Q: What does DFT (PBE) give for TiSnSi2O8 in Pm?
A: The Sn–neighbour distance averaged over the 6 closest atoms is 2.046 Å and the Ti–neighbour distance averaged over the 6 closest atoms is 1.963 Å.

Task: estimate the DFT (PBEsol) result for monoclinic ZrSnO4 in P21/c, monoclinic.
Answer: Sn–neighbour distance averaged over the 6 closest atoms 2.084 Å and Zr–neighbour distance averaged over the 6 closest atoms 2.127 Å

Q: What does DFT (r2SCAN) give for orthorhombic HfTi2SnO8 in Imm2, orthorhombic?
A: The Sn–neighbour distance averaged over the 6 closest atoms is 2.060 Å.

Task: estimate the DFT (PBE) result for GeSnO4 in P21/c.
Answer: Sn–neighbour distance averaged over the 6 closest atoms 2.074 Å

Q: What does DFT (PBEsol) give for monoclinic HfSn3O8 in P2/m, monoclinic?
A: The Sn–neighbour distance averaged over the 6 closest atoms is 2.073 Å.

Q: What does DFT (PBEsol) give for orthorhombic Rb2CaSnCl5Br in Amm2, orthorhombic?
A: The Sn–neighbour distance averaged over the 6 closest atoms is 2.785 Å.

Q: What does DFT (LDA) give for monoclinic Ca2HfSnO6 in P21/c, monoclinic?
A: The Sn–neighbour distance averaged over the 6 closest atoms is 2.055 Å and the Hf–neighbour distance averaged over the 6 closest atoms is 2.052 Å.